Simulation summary

Crystal; Symmetry; Method; Remark; Alloy formation enthalpy from the Cmmm parent compounds Mn2InB2 and V2InB2 [meV per atom]
MnVInB2; C2/m, No. 12; DFT (LDA); doubtful: it includes the strain energy of another functional's geometry; 14.30